DFT results

| formula | space group | system | theory | remark | result |
|---|---|---|---|---|---|
| triclinic Nb-Ru-Ni-Al compound Nb<sub>2</sub>Ru<sub>3</sub>Ni<sub>3</sub>Al<sub>4</sub> | #1 | neutral Al-site vacancy (next to 5 Al, 1 Nb, 4 Ni and 4 Ru), 36-atom host supercell, chemical potentials taken from the elemental phases | WC | doubtful: it includes the strain energy of another functional's geometry | formation enthalpy 2.93 eV |
| monoclinic barium lanthanum tantalum oxide (Ba<sub>2</sub>LaTaO<sub>6</sub>) | #12 | In at the Ta position, substituted fraction x = 1/4 | r2SCAN meta-GGA | - | unit cell dimension a 10.58 Å; cell parameter along the b axis 6.110 Å; cell length c 6.185 Å; average bond length at the dopant site (6 nearest neighbors) 2.133 Å; relative change in volume per atom 0.955 % |
| LaTa2SiGeC | P4mm | - | DFT (PBEsol) | - | DOS near E<sub>F</sub> (about ±0.4 eV) 0.533 states/eV per atom; mixing enthalpy with respect to P4/mmm LaTa<sub>2</sub>Si<sub>2</sub>C and P4/mmm LaTa<sub>2</sub>Ge<sub>2</sub>C -2.594 meV atom⁻¹ |
| BaRh2In | P63/mmc | (10-10) surface, 4.0 Å film | HISS | doubtful | DOS near E<sub>F</sub> (about ±0.2 eV) 0.685 states/eV per atom |
| rhombohedral iridium cobalt silicide (IrCo<sub>7</sub>Si<sub>8</sub>) | #146 | Fe at the Co position (site 3 of 3), substituted fraction x = 1/14 | BEEF-vdW | - | DOS near E<sub>F</sub> (about ±0.4 eV) 0.510 states/eV per atom |
| hexagonal strontium iridium nitride (Sr<sub>3</sub>IrN<sub>3</sub>) | #176 | (0001) facet, 13.1 Å thick film | r2SCAN+D3(BJ) | doubtful | vacuum work function 2.85 eV |
| Ti2In3 | P4/m | (100) surface, 10.1 Å film | HSE06 hybrid DFT | doubtful: it includes the strain energy of another functional's geometry | surface formation energy 1.30 J m-2 |
| cubic Y-Zr-Mo compound YZrMo<sub>4</sub> | #216 | neutral Y-on-Zr antisite, 24-atom host supercell, chemical potentials taken from the elemental phases | SevenNet-l3i5 (machine-learned potential) | - | formation enthalpy 0.45 eV |
| tetragonal Ti-Ru-Cu compound Ti<sub>3</sub>Ru<sub>2</sub>Cu | #123 | neutral Ti-on-Ru antisite, supercell of 24 atoms | vdW-DF3-opt2 | - | DOS near E<sub>F</sub> (about ±0.4 eV) 0.913 states/eV per atom |
| tetragonal Mg-La-Y compound MgLa<sub>2</sub>Y | #99 | - | r2SCAN+SOC | - | DOS near E<sub>F</sub> (about ±0.4 eV) 1.248 states/eV per atom |
| cubic Ti-Mo-Au compound Ti<sub>2</sub>MoAu | #225 | - | DFT (PBEsol) | - | lowest optical-branch frequency at the BZ center (negative for an imaginary mode) 160.2 cm^-1 |
| (010)-oriented orthorhombic ordered Cd<sub>0.8</sub>Zn<sub>0.2</sub>Se<sub>0.4</sub>Te<sub>0.6</sub> surface | #44 | 8.8 Å thick film | HSE06 hybrid DFT | - | valence band maximum below the vacuum level 5.83 eV |
| RhIr2Te6 | C2/m | (110) surface, 7.9 Å film | r2SCAN meta-GGA | - | vacuum work function 5.08 eV |
| CsRbAu2S4 | P4/m | - | r2SCAN+rVV10 | - | mean atomic volume 27.2 Å3/atom |
| Ba2ZnAl2 | Immm | (010) surface, 13.7 Å film | DFT (PBEsol) | - | average nearest-neighbor distance ⟨d<sub>NN</sub>⟩ 2.885 Å; film thickness (nucleus to nucleus) 12.44 Å; closest atom–atom distance 2.535 Å |
| MgHgI2 | R-3m | (11-20) surface, 6.1 Å film | r2SCAN meta-GGA | - | average nearest-neighbor distance ⟨d<sub>NN</sub>⟩ 2.919 Å; film thickness (nucleus to nucleus) 4.460 Å; closest atom–atom distance 2.686 Å |
| Cd2Zn2STe3 | Amm2 | - | HSE06 hybrid DFT | - | calculated largest gap near E<sub>F</sub> 1.198 eV; calculated energy gap between occupied and unoccupied states 1.198 eV |
| tetragonal CuBa<sub>2</sub>Si<sub>2</sub>O<sub>7</sub> | #113 | Sb at the Si position, substituted fraction x = 1/8 | r2SCAN meta-GGA | - | calculated largest gap near E<sub>F</sub> 1.514 eV; calculated energy gap between occupied and unoccupied states 0.000 eV |
| monoclinic ordered In<sub>0.6</sub>Ga<sub>0.4</sub>P<sub>0.4</sub>Sb<sub>0.6</sub> | #5 | neutral P-site vacancy, 30-atom host supercell, chemical potentials taken from the elemental phases | DFT-LDA | doubtful: it includes the strain energy of another functional's geometry | formation enthalpy 2.66 eV |
| tetragonal iron cobalt silicide (Fe<sub>4</sub>CoSi) | #123 | - | MACE-MPA-0 (machine-learned potential) | without LO-TO splitting | highest Γ-point phonon frequency 315 cm^-1 |
| monoclinic Bi<sub>2</sub>SSeI<sub>2</sub> | #6 | two-dimensional crystal, 3-layer | DFT-LDA | - | calculated direct band gap 1.519 eV |
| IrNi2AgO6 | R3 | Co substituting for Ni (3-fold site), 12.5% Co | vdW-DF2 | - | DOS near E<sub>F</sub> (about ±0.4 eV) 0.710 states/eV per atom; spin polarisation near the Fermi level 3.25 %; total magnetic moment per cell 7.936 μB; largest atomic spin magnetic moment 1.003 μB |
| La2Co4SiGeN2 | Amm2 | - | MACE-MPA-0 (machine-learned potential) | - | mean atomic volume 14.0 Å3/atom |
| monoclinic Sr-Au-Sn compound SrAu<sub>2</sub>Sn<sub>2</sub> | #11 | - | r2SCAN meta-GGA | - | calculated E<sub>gap</sub> 0.00 eV |
| Ga2Te3Se2 | C2/m | - | HSE06+D3(BJ) | - | mean atomic volume 26.8 Å3/atom |
| Ba2NiGe | R3m | (11-20) surface, 8.5 Å film | r2SCAN meta-GGA | - | vacuum work function 2.31 eV |
| monoclinic scandium selenide (ScSe<sub>2</sub>) | #12 | (001) facet, 10.4 Å thick film | r2SCAN+rVV10 | - | surface formation energy 0.48 J m-2 |
| orthorhombic Zr<sub>4</sub>C<sub>3</sub>O | #65 | - | HSE06 hybrid DFT | - | K<sub>0</sub> 234 GPa |
| Mg5Ag4Cu | P4/mmm | (110) surface, 9.1 Å film | HSE12s | - | calculated E<sub>gap</sub> 0.00 eV |
| (10-10)-oriented hexagonal Ba-Mg-Sn compound Ba<sub>2</sub>Mg<sub>6</sub>Sn<sub>3</sub> surface | #189 | 15.1 Å thick film | r2SCAN meta-GGA | - | surface formation energy 0.58 J m-2 |
| (100)-oriented monoclinic Ba-Pt-Pd compound Ba<sub>2</sub>PtPd surface | #11 | 5.7 Å thick film | WC | doubtful: it includes the strain energy of another functional's geometry | surface formation energy 0.62 J m-2 |
| tetragonal Ir-Cu-Al compound IrCuAl<sub>6</sub> | #123 | Co at the Cu position, substituted fraction x = 1/4 | PET-OMat-S (machine-learned potential) | - | energy of substitution -0.97 eV |